Calculated properties

cubic LuScF6 (Fm-3m) was studied in r2SCAN meta-GGA, where its average electron effective mass equals 2.92 mₑ. trigonal aluminum antimonide (AlSb) (P-3m1) was studied in DFT (PBE), where its net magnetic moment μ equals 0.00 μB per atom.